| Formula | Case | Theory | Remark | Result |
|---|---|---|---|---|
| In-doped anatase TiO2 with 2 In substituting for Ti and 1 oxygen vacancy per 8 formula units | most favorable arrangement found, P1 symmetry, no external stress | r2SCAN+rVV10 | not checked against measurements; the anatase cell is probably only metastable; the anatase cell is partly reconstructed | effective coordination number of In 6; largest displacement of In from its ideal site 0.62 Å; largest displacement of O from its ideal site 1.39 Å |
| antipolar orthorhombic (Pbca) HfO2 with In on 6.25% of the cation sites and Nb on 6.25% of the cation sites | stress-free, one quasi-random Hf28In2Nb2O64 cell | r2SCAN+rVV10 | - | effective coordination number of In 6.8; mean bond length of In 2.202 Å; effective coordination number of Hf 6.8; mean bond length of Hf 2.133 Å; effective coordination number of Nb 6.7; mean bond length of Nb 2.052 Å |
| anatase-type TiO2 doped with 1 Ti-site In and 1 O-site F per 8 formula units | lowest arrangement found, stress-free, space group Cmm2 | r2SCAN+rVV10 | not checked against measurements | effective coordination number of In 5.6; largest displacement of In from its ideal site 0.03 Å; largest displacement of O from its ideal site 0.33 Å; largest displacement of F from its ideal site 0.53 Å |
| t-phase ZrO2 (space group P42/nmc) with 6.25 cation% In and 6.25 cation% Ta | zero pressure, one Zr28In2Ta2O64 SQS | r2SCAN+rVV10 | - | effective coordination number of In 5.8; mean bond length of In 2.173 Å; effective coordination number of Zr 6.5; mean bond length of Zr 2.148 Å; effective coordination number of Ta 5.6; mean bond length of Ta 2.002 Å |
| t-phase HfO2 (space group P42/nmc) with 3.12 cation% In and 3.12 cation% Ta | zero pressure, one Hf30InTaO64 SQS | r2SCAN+rVV10 | - | effective coordination number of In 5.9; mean bond length of In 2.171 Å; effective coordination number of Hf 6.5; mean bond length of Hf 2.133 Å; effective coordination number of Ta 5.4; mean bond length of Ta 1.985 Å |
| In-doped tetragonal (P42/nmc) HfO2 with In on 18.8% of cation sites and compensating vacancies on 4.69% of O sites | zero pressure, one Hf26In6O61 SQS | r2SCAN+rVV10 | the tetragonal cell is distorted, and is tetragonal only on average | effective coordination number of In 6.3; mean bond length of In 2.201 Å; effective coordination number of Hf 6.8; mean bond length of Hf 2.137 Å; effective coordination number of O 3.5; mean bond length of O 2.149 Å |